* Ti2N [P42/mnm], I migration by the interstitial mechanism, at the highest saddle for diffusion in three dimensions, I next to 7 Ti and 3 N, host Ti/N displaced off the lattice sites: r²SCAN shortest iodine-titanium distance 2.39 Å, shortest iodine-nitrogen distance 2.68 Å, d(I–V_Ti) with the vacancy at the nearest ideal Ti site 1.61 Å, I displacement from the center of the nearest N vacancy 2.2 Å